| crystal | symmetry | system | functional | remark | result | experimental value |
|---|---|---|---|---|---|---|
| CrNbS4 | P-6m2 | +0.5% biaxial strain in the (0001) plane | rVV10 | doubtful | lattice parameter along the a axis 3.253 Å; c lattice constant 12.10 Å; calculated density 4.090 g/cm3; mean nearest-neighbor separation 2.420 Å; shortest Nb nearest-neighbour distance 2.477 Å; longest Nb–neighbour distance in the first coordination sphere 2.477 Å | - |
| CGe7Pb2Si6 | P3m1 | at 1 GPa | PBEsol | - | lattice parameter along the a axis 3.886 Å; c lattice constant 26.36 Å; calculated density 5.314 g/cm3; mean nearest-neighbor separation 2.342 Å; shortest C nearest-neighbour distance 1.897 Å; longest C–neighbour distance in the first coordination sphere 1.897 Å | - |
| CaFe4B4 | P42/n | - | PBE | - | lattice parameter along the a axis 6.949 Å; c lattice constant 3.841 Å | - |
| α-quartz SiO2 | P3221 | +0.5% biaxial strain in the (0001) plane | PBEsol | - | lattice parameter along the a axis 4.973 Å; c lattice constant 5.437 Å; calculated density 2.570 g/cm3; mean nearest-neighbor separation 1.621 Å; shortest Si nearest-neighbour distance 1.621 Å; longest Si–neighbour distance in the first coordination sphere 1.624 Å | unstrained SiO2 (low quartz (trigonal), P3121): a = 4.91, c = 5.4 Å (low-temperature form, called beta in source); unstrained SiO2 (α-quartz (low quartz), P3121): density = 2.65 g/cm³ |
| HfPtSe4 | C2/m | -2% biaxial strain in the (100) plane | r2SCAN+rVV10 | - | lattice parameter along the a axis 13.53 Å; length of lattice vector b 3.653 Å; c lattice constant 6.085 Å; calculated density 8.184 g/cm3; mean nearest-neighbor separation 2.559 Å; shortest Se nearest-neighbour distance 2.534 Å | - |
| MgZn4S4Se | R3m | - | PBE | - | lattice parameter along the a axis 3.915 Å; c lattice constant 48.38 Å; calculated density 3.825 g/cm3; mean nearest-neighbor separation 2.387 Å; shortest Mg nearest-neighbour distance 2.466 Å; longest Mg–neighbour distance in the first coordination sphere 2.499 Å | - |
| IrCu7 | P4/mmm | +1.5% uniaxial strain along [110] | PBEsol | - | lattice parameter along the a axis 3.662 Å; c lattice constant 7.092 Å; calculated density 11.12 g/cm3; mean nearest-neighbor separation 2.531 Å; shortest Ir nearest-neighbour distance 2.574 Å; longest Ir–neighbour distance in the first coordination sphere 2.605 Å | - |
| ZrTiSi2 | Pmn21 | +1% biaxial strain in the (001) plane | PBEsol | - | lattice parameter along the a axis 3.739 Å; length of lattice vector b 6.764 Å; c lattice constant 5.113 Å; calculated density 5.015 g/cm3; mean nearest-neighbor separation 2.538 Å; shortest Si nearest-neighbour distance 2.442 Å | - |
| F2FeS2V | Pmm2 | at 8 GPa | rev-vdW-DF2 | - | lattice parameter along the a axis 3.018 Å; length of lattice vector b 4.407 Å; c lattice constant 5.645 Å; calculated density 4.621 g/cm3; mean nearest-neighbor separation 2.086 Å; shortest S nearest-neighbour distance 2.165 Å | - |
| MoReS3Se | P3m1 | +3% biaxial strain in the (0001) plane | PBE+D3(BJ) | - | lattice parameter along the a axis 3.229 Å; c lattice constant 12.06 Å; calculated density 6.976 g/cm3; mean nearest-neighbor separation 2.427 Å; shortest S nearest-neighbour distance 2.371 Å; longest S–neighbour distance in the first coordination sphere 2.421 Å | - |
| CdSiZn | P-6m2 | at 8 GPa | PBE | - | lattice parameter along the a axis 4.138 Å; c lattice constant 10.52 Å; calculated density 6.576 g/cm3; mean nearest-neighbor separation 2.559 Å; shortest Si nearest-neighbour distance 2.389 Å; volume change -10.82 % | - |
| Mo3ReS8 | Pmm2 | - | PBE+D3(BJ) | - | lattice parameter along the a axis 3.134 Å; length of lattice vector b 12.05 Å; c lattice constant 5.450 Å; calculated density 5.896 g/cm3; mean nearest-neighbor separation 2.392 Å; shortest Mo nearest-neighbour distance 2.397 Å | - |
| Ni3Ru3TiW | Pmm2 | +4.5% biaxial strain in the (100) plane | PBE | - | lattice parameter along the a axis 3.478 Å; length of lattice vector b 3.927 Å; c lattice constant 7.918 Å; calculated density 10.92 g/cm3; mean nearest-neighbor separation 2.606 Å; shortest Ti nearest-neighbour distance 2.623 Å | - |
| PbSSeSn | Pm | -3% biaxial strain in the (001) plane | rev-vdW-DF2 | - | lattice parameter along the a axis 4.248 Å; length of lattice vector b 4.068 Å; c lattice constant 11.90 Å; calculated density 7.056 g/cm3; mean nearest-neighbor separation 2.729 Å; shortest Pb nearest-neighbour distance 2.825 Å | - |
| Al2N5Sc2Y | R3m | at 6 GPa | PBE | - | lattice parameter along the a axis 3.118 Å; c lattice constant 37.84 Å; calculated density 4.734 g/cm3; mean nearest-neighbor separation 2.169 Å; shortest Al nearest-neighbour distance 2.111 Å; longest Al–neighbour distance in the first coordination sphere 2.123 Å | - |
| Ba4O12PbSnZr2 | I4/mmm | - | PBEsol | - | lattice parameter along the a axis 5.939 Å; c lattice constant 16.67 Å; calculated density 7.057 g/cm3; mean nearest-neighbor separation 2.250 Å; shortest Ba nearest-neighbour distance 2.953 Å; longest Ba–neighbour distance in the first coordination sphere 2.970 Å | - |